Computed values

[r2SCAN] Ti2MoFe (Fm-3m, no. 225), (331) surface: specific surface energy = 2.42 J m⁻²
[r2SCAN] B2AsP (Pna21, no. 33), (320) surface: specific surface energy = 1.50 J m⁻²
[r2SCAN] Ti7WSnO (C2221), (001) surface: specific surface energy = 1.92 J m⁻²
[r2SCAN+rVV10] In2SnBi (P4mm, no. 99), (100) surface: specific surface energy = 0.49 J m⁻²